{"formula": "Si3H8* dissociation to SiH3SiHSiH3* and H* on the Co/Si-terminated CoSi(100) surface at a preadsorbed CO coverage of 3.4 nm⁻²", "case": "supercell area of 1.17 nm²", "xc": "rev-vdW-DF2", "remark": "this method missed its lab check on clean surfaces' barriers; the barrier may be too low, as DFT didn't follow the whole path; the clean surface's value is doubtful", "ΔEa,app (covered − clean), with gas-phase reference states [eV]": 0.90}
{"formula": "reaction Si2H6* → 2 SiH3* on Ir(111) precovered with 2.5 Me-amd per nm²", "case": "1.61 nm² cell, Me-amd: N,N'-dimethylacetamidinate", "xc": "r2SCAN+rVV10//rev-vdW-DF2", "remark": "the same calculation in rev-vdW-DF2 missed its lab check on clean surfaces' barriers; the path may rise further; any barrier to entering the layer is left out; only an estimate, as no saddle converged", "TS energy vs. gas-phase reactant [eV]": -0.02}